Q: What does r2SCAN give for the (0 1 3) face of MgPd8Sb2 (space group Immm)?
A: The work function is 4.4 eV.

Task: estimate the r2SCAN result for the (01-18) face of TiW2C2 (space group R-3m).
Answer: work function 4.0 eV

Q: What does r2SCAN give for the (10-10) face of Lu6MgPt7 (space group R-3)?
A: The work function is 3.5 eV.

Q: What does r2SCAN give for the (410) surface of HfNi (space group Pnma) (no spin)?
A: The work function is 4.0 eV.

Q: What does r2SCAN give for the (0 0 1) face of Zr3In (space group Pmma)?
A: The work function is 3.7 eV.

Q: What does r2SCAN give for the (010) surface of Mo3Ni11C2 (space group Cmmm)?
A: The work function is 5.2 eV.

Q: What does r2SCAN give for the (0 0 1) face of TiRu2Ga2 (space group I4/mmm)?
A: The work function is 3.6 eV.

Task: estimate the r²SCAN+rVV10 result for the (10-11) surface of Zr5Bi3 (space group P63/mcm).
Answer: work function 3.7 eV

Q: What does r2SCAN give for the (11-20) face of MnFe5Si4 (space group R-3m)?
A: The work function is 4.7 eV.

Q: What does LDA give for the (120) surface of Sc5Pd4Pt5ZnSn4 (space group I-4)?
A: The work function is 4.3 eV.

Q: What does r2SCAN give for the (0 0 1) face of Sc3ReC4 (space group Immm)?
A: The work function is 2.6 eV.

Q: What does r2SCAN give for the (0001) face of Hf6Ta3Sn4C6 (space group R-3m)?
A: The work function is 5.0 eV.